First-principles data

With HISS, we obtain for an O vacancy with added S near the interface of amorphous HfO2 on amorphous In2O3 (0.0 Å into the amorphous HfO2 from interface 1) (remark: one site in one model; shallow levels aren't counted; the defect moves or rebonds away from this site; includes a wider rearrangement of the stack; a more oxidized form may be more stable; its depth differs with its charge) a stable charge with the Fermi level at the VBM of amorphous In2O3 of 6 e and a stable charge with the Fermi level at the CBM of amorphous In2O3 of 0.00 e.